Computed values

Cu6GeSc2 [#12], uniaxially strained by +3% along [100]
functional: r2SCAN
longest Sc–neighbour distance in the first coordination sphere: 3.420 Å
strain averaged over the two transverse directions: -1.151 %

SrMg2NiF8 [P2/m], spins parallel
functional: HSE06
total magnetic moment per atom: 0.17 μB/atom

Co5Fe7NiPd [#99]
functional: PBEsol
E_f: 0.01 eV/atom

BiO6Pb2Sc [#225], at the lattice parameters of Pb2ScNbO6
functional: TASK
remark: doubtful
harmonic average of the effective mass of holes over crystal directions: 0.949 m_0

BaO6SrTaZr [#119]
functional: SevenNet-0 (machine-learned potential)
volume per atom: 14.4 Å³/atom

IrV11 [#71]
functional: optPBE-vdW
density of states N(E) averaged over approximately EF ± 0.4 eV: 1.299 states/eV per atom

Be8Ta3Zr [#69]
functional: SCAN+rVV10
E_f: -0.17 eV/atom

O4Se2V3 [#156]
functional: HSE06+D3(BJ)
density of states N(E) averaged over approximately EF ± 0.2 eV: 0.101 states/eV per atom
spin polarization ratio near the Fermi energy: 41.01 %
max. atomic spin moment ms: 1.009 μB

Au2SnBi [P-6m2]
functional: PET-OMat-S (machine-learned potential)
remark: without LO-TO splitting
highest Γ-point phonon frequency: 140 1/cm

HfTe8Ti2Zr [#10], uniaxially strained by -2.25% along [100]
functional: GAM
calculated Eg: 0.00 eV

S5Se2TeZn8 [#156], (0001) plane strained biaxially by +1.5%
functional: HSE06
calculated Eg: 1.25 eV

Fr2H6Hf [#164]
functional: r2SCAN
volume per atom: 20.9 Å³/atom